DFT results

1. ordered InSb₀.₅As₀.₅ (space group Pna2₁, #33): r²SCAN+rVV10 volume 31.9 Å³ per atom
2. Mg1 Mo1 O6 Sr2 (space group I4/m, #87): r²SCAN+U density 5.29 g/cm³